DFT results

| compound | symmetry | system | functional | remark | work function [eV] |
|---|---|---|---|---|---|
| tetragonal CuAl₂ | I4/mcm | substrate-free layer, 1.13 nm thick, parallel to the (110) plane, 11 atomic layers, Al termination top and bottom, bulk-truncated d12(Al–Cu) = 0.77 Å | DFT-r2SCAN | this method missed its lab check on elements' work functions | 4.35 |